| formula | space group | case | method | result |
|---|---|---|---|---|
| Rh₂Ru | P3̄m1, #164 | neutral ruthenium vacancy, 27-atom cell, Ru-rich | r2SCAN | ΔEf 2.00 eV |
| Heusler InPd₂Dy (110) surface | - | 4.7 Å film | PBEsol+SOC | net magnetization 1.13 μB/atom |